First-principles data

LMBJ gives Cd3ZnSe3Te (space group Pm) a computed bandgap of 1.95 eV.
HSE06 gives Ga4AlBP4Sb2 (space group Cm) (on the lattice of Ga4AlBAs4Sb2) a computed bandgap of 1.19 eV.
PBEsol predicts that the Fe-Co-Pt-Ni compound FeCo2Pt4Ni (space group P2/m) ((100) plane strained biaxially by +1%) has a computed bandgap of 0.00 eV.
DD-r2SCANH gives MgCdSSe (space group R3m) (uniaxially strained by +1.5% along [0001]) a computed bandgap of 2.82 eV.
r2SCANh gives BaCaV2O7 (space group C2) a computed bandgap of 4.69 eV.
PBEsol predicts that tantalum vanadium molybdenum oxide (TaV2MoO6) (space group R3) (+1.6% biaxial strain parallel to (0001), zero out-of-plane strain) has a computed bandgap of 0.00 eV.
QSGW predicts that rock-salt zinc monoxide (space group Fm-3m) has a computed bandgap of 3.56 eV. In experiments on ZnO (phase not stated), the band gap is 3.2 eV (probably optical gap).
HSE06 gives Hf2AuAl (space group I4/mmm) a computed bandgap of 0.00 eV.